Simulation summary

At the GGA-PBEsol level, orthorhombic Lu5Re2C7 (lutetium rhenium carbide) (No. 65) shows a mean linear thermal expansion at 300 K in the full quasi-harmonic approximation by PBEsol of 6.3 10⁻⁶/K and a share of the other modes' expansion at 300 K that stiffening modes cancel, by PBEsol of 0.0 %.

According to PBEsol, fully quasi-harmonic, orthorhombic Y3Th2CoC2 (yttrium thorium cobalt carbide) (No. 47) has a mean linear thermal expansion at 300 K in the full quasi-harmonic approximation by PBEsol of 7.5 10⁻⁶/K.

According to GGA-PBEsol, cubic La-Th compound LaTh3 (No. 221) has a mean linear thermal expansion at 300 K in the full quasi-harmonic approximation by PBEsol of 14.2 10⁻⁶/K and a share of the other modes' expansion at 300 K that stiffening modes cancel, by PBEsol of 0.0 %.

According to GGA-PBEsol, cubic Ca-Sn compound CaSn3 (No. 221) has a mean linear thermal expansion at 300 K in the full quasi-harmonic approximation by PBEsol of 25.4 10⁻⁶/K, a share of the other modes' expansion at 300 K that stiffening modes cancel, by PBEsol of 0.0 % and an adiabatic warming under pressure at 300 K by PBEsol of 12.2 K/GPa.